A free-standing 2D crystal of monoclinic indium(II) selenide (1 ML) was studied in DFT-r2SCAN (remark: doubtful: it includes the strain energy of another functional's geometry), where its formation enthalpy equals -0.60 eV/atom.